DFT results

Calculations on orthorhombic Gd11ScAl20O48 (gadolinium scandium aluminum oxide) in F222, #22 with r²SCAN yield a shear modulus of 108 GPa and a Young's modulus of 272 GPa.

Calculations on hexagonal intermetallic SmPt4Al6 in P-6m2, #187 with r²SCAN yield a shear modulus of 58 GPa and a Young's modulus of 154 GPa.

With r2SCAN+rVV10, we obtain for orthorhombic Y3PtO (yttrium platinum oxide) in Cmcm, #63 a shear modulus of 41 GPa and a Young's modulus of 108 GPa.

Calculations on triclinic Cd8Zn3OsTe12 (cadmium zinc osmium telluride) in P1, #1 with r²SCAN yield a shear modulus of 15 GPa and a Young's modulus of 40 GPa.

Calculations on Ag2BeSiS4 in I-4 with r2SCAN+rVV10 yield a shear modulus of 21 GPa and a Young's modulus of 59 GPa.

With r2SCAN+rVV10, we obtain for cubic Sc3PbN (scandium lead nitride) in Pm-3m, #221 a shear modulus of 79 GPa and a Young's modulus of 193 GPa.

Calculations on hexagonal TiFeGe (titanium iron germanide) in P-62m, #189 with r²SCAN yield a shear modulus of 79 GPa and a Young's modulus of 200 GPa.

With r2SCAN+rVV10, we obtain for 1T-zirconium ditelluride a shear modulus of 20 GPa and a Young's modulus of 49 GPa.